Within r2SCAN+rVV10, the band of the C-C stretch of CH2 bonded to C and Si (mixed with the C-C stretch of CH3 bonded to C; rock of CH3 bonded to C; the lower in wavenumber of 2 such; one mode per cell) at the reacting site after the step O-H* + Si(nPr)Cl3 → O-Si(nPr)Cl2* + HCl on hydroxylated monoclinic HfO2(-111) slab carrying 2.3 bridging and 2.3 terminal OH groups per square nanometer (supercell cross-section 1.3 nm²) (remark: the product may have lower forms) is found to have an average length of the bonds undergoing the stretching vibration of 1.529 angstrom, a Cartesian interatomic force constant along the bond of 16.8 eV/Å² and a contribution of the assigned motion to the band of 31 %.

Within r2SCAN+rVV10, a shorted metal-ferroelectric-metal structure of Pca2_1 Hf0.5Zr0.5O2(111) with Ru(0001) as top and bottom electrodes (6 cation planes thick, ordered alloy, hcp Ru strained to fit the film, abrupt single-domain model, polarization counted from cubic fluorite, with Ge in place of all the outermost cations at its top interface, polarized away from the top interface) (remark: the same calculation in HSE06 missed its lab check) is found to have an n-type SBH (polarization away from the interface) of 2.50 eV, an n-type SBH (polarization into the interface) of 2.05 eV, a hole barrier height for polarization directed away from the interface of 1.99 eV and an EF − EV at the interface that the polarisation points towards of 2.44 eV.

Within DFT-r2SCAN, B on Ga's site next to Mg on Ga's site in zinc-blende GaAs (space group F-43m) (charge -1, Cs symmetry, local vibrational mode: the highest of 6) is found to have a Δω_harm (¹¹B→¹⁰B at defect B) of 24.0 1/cm.

the aqueous cleavage of the Si-O bond of Si(OH)3-OPO(OH)2 (a cluster model of phosphosilicate glass) by F⁻ with NH4⁺ (microsolvated by 3 additional H2O, c(preassociated etchant) = 1 mol/L, associative path) was studied in r2SCAN-D4/SMD//B3LYP-D4 (remark: this method missed its lab check), where its Gibbs free energy of association of the separated reactants into the reactant complex at 25 °C equals -38.5 kJ/mol, its ΔG of TS1 for Si-F bond formation at 25 °C with respect to the separate reactants equals -4.5 kJ/mol, its ΔGIM relative to the sum of the isolated reactants (adduct intermediate, T = 25 °C) equals -39.4 kJ/mol, its Gibbs energy of the Si–O cleavage transition state (TS2) at 25 °C measured from the reactants at infinite separation equals -31.6 kJ/mol and its ΔG(separated reactants → product complex) at 25 °C equals -56.7 kJ/mol.

Within r2SCAN on HSE06 geometries, the Al(Zr)-Ta(Hf) complex in ordered Hf0.5Zr0.5O2 (space group #7) (polar orthorhombic phase, Hf and Zr in alternate (001) planes, charge +1, spin 1/2, about C1 symmetry, nucleus: Ta with 7 O at 1.93 to 2.22 Å, part of the defect, 3.25 Å from the atom with the most spin) (remark: transition-metal guests' couplings missed their lab check; a lower, rearranged state exists; the isotropic part lacks core polarization; in a test radical the isotropic part was over 25% off the all-electron value) is found to have a ¹⁸¹Ta anisotropic hyperfine parameter b (A∥ = a + 2b) of 0.43 MHz.

the reaction cyclo[C(CH3)(NCH3)N(CH3)Si]* → SiC(CH3)(NCH3)2* on Ni/Si-terminated NiSi(010) (axes b < a < c) was studied in harmonic transition-state theory on optB88-vdW//rev-vdW-DF2 (remark: the same calculation in rev-vdW-DF2 missed its lab check on barriers; a bond is so stretched that an adsorbate may be little more than its pieces; the barrier may be far too high, as the path may not begin at the reactant's lowest pose), where its base-10 logarithm of the forward reaction rate constant in s⁻¹ at 200 °C equals 7.5, its base-10 logarithm of the forward reaction rate constant in s⁻¹ at 300 °C equals 8.4 and its base-10 logarithm of the forward reaction rate constant in s⁻¹ at 400 °C equals 9.0.

P-segregated Cu(111)/Ti(0001) coincidence interface (area per solute 0.66 nm², surface cell ratio 4:3, relative rotation 30°, residual Ti strain -0.6% / -0.6%) was studied in RPBE (remark: not checked against measurements; an idealized interface, with no sites tried inside the Ti), where its minimum segregation energy over all sites, relative to a substitutional site in bulk Cu (negative if bound) equals -0.66 eV.

Within DFT-r2SCAN, substitutional Sc on the Al site at a pure-screw threading dislocation (b = c) in AlN (aluminum nitride) (space group #186) (b = [0001], line direction [0001], lowest-energy core found, one defect every 10.0 Å along the line) (remark: this method missed its lab check in Si) is found to have a binding energy to the dislocation in charge state 0 (positive = attractive) of 2.50 eV.